monoclinic AgSc5S8 (#12) by DFT-r2SCAN => formation energy from the elements -1.93 eV/atom
monoclinic Mg17GaAl11 (#8) by DFT-r2SCAN => rigidity modulus 27 GPa, elastic modulus (E) 69 GPa